Calculated properties

MgN2Cl2 (space group C2/m) / r2SCAN+rVV10 / mean Bader atomic volume of magnesium 5.4 Å^3 / mean Bader atomic volume of nitrogen 18.5 Å^3 / mean Bader atomic volume of chlorine 30.8 Å^3
cesium platinum phosphide Cs2PtP2 (space group Cmcm) / r2SCAN+rVV10 / mean Bader atomic volume of cesium 37.3 Å^3 / mean Bader atomic volume of platinum 23.7 Å^3 / mean Bader atomic volume of phosphorus 28.8 Å^3
francium lithium hydride FrLi2H3 (space group Cmcm) / r²SCAN / mean Bader atomic volume of francium 47.7 Å^3 / mean Bader atomic volume of lithium 3.8 Å^3 / mean Bader atomic volume of hydrogen 19.6 Å^3
C6H5BrN2 (space group P21/c) / r2SCAN+rVV10 / mean Bader atomic volume of carbon 10.3 Å^3 / mean Bader atomic volume of hydrogen 5.0 Å^3 / mean Bader atomic volume of nitrogen 18.5 Å^3 / mean Bader atomic volume of bromine 40.8 Å^3
intermetallic Sc3AgAl3Sn2 (space group P-62m) / r²SCAN / mean Bader atomic volume of scandium 12.7 Å^3 / mean Bader atomic volume of silver 29.1 Å^3 / mean Bader atomic volume of aluminum 14.4 Å^3 / mean Bader atomic volume of tin 35.4 Å^3
KW2O5(AsO4) (space group P212121) / r²SCAN / mean Bader atomic volume of potassium 20.1 Å^3 / mean Bader atomic volume of tungsten 8.9 Å^3 / mean Bader atomic volume of arsenic 7.6 Å^3 / mean Bader atomic volume of oxygen 15.6 Å^3
SrMo2(PO4)3 (space group P-1) / r2SCAN+U / mean Bader atomic volume of strontium 19.1 Å^3 / mean Bader atomic volume of molybdenum 11.7 Å^3 / mean Bader atomic volume of phosphorus 2.8 Å^3 / mean Bader atomic volume of oxygen 16.2 Å^3
intermetallic CsTlPb (space group Cm) / r²SCAN / mean Bader atomic volume of cesium 45.2 Å^3 / mean Bader atomic volume of thallium 43.3 Å^3 / mean Bader atomic volume of lead 45.8 Å^3
calcium silver aluminum germanide Ca2Ag3AlGe4 (space group P-4m2) / r²SCAN / mean Bader atomic volume of calcium 14.6 Å^3 / mean Bader atomic volume of silver 22.3 Å^3 / mean Bader atomic volume of aluminum 10.1 Å^3 / mean Bader atomic volume of germanium 24.2 Å^3
Fr4AlSbCl12 (space group P4/mmm) / r2SCAN+rVV10 / mean Bader atomic volume of francium 39.5 Å^3 / mean Bader atomic volume of aluminum 4.3 Å^3 / mean Bader atomic volume of antimony 12.2 Å^3 / mean Bader atomic volume of chlorine 31.3 Å^3
intermetallic Zr2Cu2Au (space group P4/mbm) / r²SCAN / mean Bader atomic volume of zirconium 14.2 Å^3 / mean Bader atomic volume of copper 16.2 Å^3 / mean Bader atomic volume of gold 24.6 Å^3
intermetallic Nb2MoCo (space group P4/mmm) / r²SCAN / mean Bader atomic volume of niobium 14.9 Å^3 / mean Bader atomic volume of molybdenum 17.9 Å^3 / mean Bader atomic volume of cobalt 15.2 Å^3
C17H13NO3 (space group P-1) / r2SCAN+rVV10 / mean Bader atomic volume of carbon 9.9 Å^3 / mean Bader atomic volume of hydrogen 6.5 Å^3 / mean Bader atomic volume of oxygen 15.7 Å^3 / mean Bader atomic volume of nitrogen 16.1 Å^3
strontium bismuth gallium oxide Sr2BiGaO6 (space group I4/m) / r²SCAN / mean Bader atomic volume of strontium 16.1 Å^3 / mean Bader atomic volume of bismuth 11.9 Å^3 / mean Bader atomic volume of gallium 6.9 Å^3 / mean Bader atomic volume of oxygen 13.2 Å^3
nickel manganese telluride Ni3MnTe8 (space group C2/m) / r2SCAN+rVV10 / mean Bader atomic volume of nickel 12.6 Å^3 / mean Bader atomic volume of manganese 12.2 Å^3 / mean Bader atomic volume of tellurium 29.1 Å^3
copper palladium fluoride CuPd2F6 (space group P4_2/mnm) / r2SCAN+U / mean Bader atomic volume of copper 9.1 Å^3 / mean Bader atomic volume of palladium 14.7 Å^3 / mean Bader atomic volume of fluorine 13.1 Å^3